Simulation summary

## L10 NiCu (P4/mmm), (110) surface, 14.0 Å film
DFT-PBEsol results
⟨d<sub>NN</sub>⟩: 2.450 Å
extent of the slab's atomic coordinates along the surface normal: 12.26 Å
shortest interatomic distance d<sub>min</sub>: 2.407 Å